Crystal  Case  Functional  Remark  Result
inward N diffusion at Ru(10-11)  the most weakly bound atom of an adsorbed layer of 10.6 N atoms/nm² (7 per cell), with the others left on the surface, from its most stable site on the surface to that up to 2.15 Å deep  RPBE on rescaled rev-vdW-DF2 geometries  not checked against measurements; metastable, as a structure with two adatoms bonded lies lower; the highest saddle may be that of a move along the surface  overall barrier (without zero-point energy) 1.40 eV
InF3 surface with (01-12) orientation  ligand transfer F* + B(CH3)3 → CH3* + BF(CH3)2, which hands CH3 to a top In atom (originally bonded to 6 F), 1.17 nm² cell  RPBE//r2SCAN+rVV10  r2SCAN+rVV10 missed its lab check on barriers; a more strongly bound state lies off this path  overall barrier (largest rise from any state to a later one, desorption included) 0.49 eV
β-Si3N4(0001), surface coverage 6.0 NH2 nm⁻² and 6.0 NH nm⁻²  reaction N-H* + Sb(NMe2)3 → N-Sb(NMe2)2* + HNMe2 (first ligand exchange), 1.50 nm² cell  HSE06-D3(BJ)//r2SCAN+rVV10  r2SCAN+rVV10 missed its lab check on barriers; includes a rearrangement after desorption  overall barrier (largest rise from any state to a later one, desorption included) 0.93 eV
outward N diffusion at the Si-terminated (112) surface of tetragonal WSi2  the most weakly bound atom of an adsorbed layer of 9.7 N atoms/nm² (8 per cell), with the others left on the surface, from its most stable site up to 2.15 Å deep to that on the surface  RPBE on rescaled rev-vdW-DF2 geometries  not checked against measurements; the layer reconstructs the surface, and other reconstructions may be lower; the highest saddle may be that of a move along the surface  overall barrier (without zero-point energy) 0.98 eV